DFT results

* gaseous TiCl(OMe), name: chloro(methoxo)titanium: binary-encounter-Bethe (BEB) theory on Hartree-Fock orbitals with an ωB97M-V threshold (remark: not checked against measurements; Hartree-Fock's electronic state may differ from DFT's) total electron impact ionisation cross-section at 50 eV 10.3 Å², total electron impact ionisation cross-section at 70 eV 11.0 Å², total electron impact ionisation cross-section at 100 eV 10.9 Å², total electron impact ionisation cross-section at 200 eV 8.80 Å², total electron impact ionisation cross-section at 500 eV 5.27 Å², total electron impact ionisation cross-section at 1000 eV 3.22 Å²
* gaseous SiMe2F, name: fluorodimethylsilicon: binary-encounter-Bethe (BEB) theory on Hartree-Fock orbitals with an ωB97M-V threshold (remark: not checked against measurements) total electron impact ionisation cross-section at 50 eV 8.95 Å², total electron impact ionisation cross-section at 70 eV 9.58 Å², total electron impact ionisation cross-section at 100 eV 9.39 Å², total electron impact ionisation cross-section at 200 eV 7.54 Å², total electron impact ionisation cross-section at 500 eV 4.48 Å², total electron impact ionisation cross-section at 1000 eV 2.73 Å²
* gaseous SrBr, name: strontium monobromide: binary-encounter-Bethe (BEB) theory on Hartree-Fock orbitals with an ωB97M-V threshold (remark: not checked against measurements) total electron impact ionisation cross-section at 50 eV 10.2 Å², total electron impact ionisation cross-section at 70 eV 9.42 Å², total electron impact ionisation cross-section at 100 eV 8.24 Å², total electron impact ionisation cross-section at 200 eV 5.67 Å², total electron impact ionisation cross-section at 500 eV 3.00 Å², total electron impact ionisation cross-section at 1000 eV 1.74 Å²
* gaseous Co(SiH3), name: (silyl)cobalt: binary-encounter-Bethe (BEB) theory on Hartree-Fock orbitals with an ωB97M-V threshold (remark: not checked against measurements; Hartree-Fock's electronic state may differ from DFT's) total electron impact ionisation cross-section at 50 eV 8.01 Å², total electron impact ionisation cross-section at 70 eV 8.00 Å², total electron impact ionisation cross-section at 100 eV 7.49 Å², total electron impact ionisation cross-section at 200 eV 5.80 Å², total electron impact ionisation cross-section at 500 eV 3.47 Å², total electron impact ionisation cross-section at 1000 eV 2.15 Å²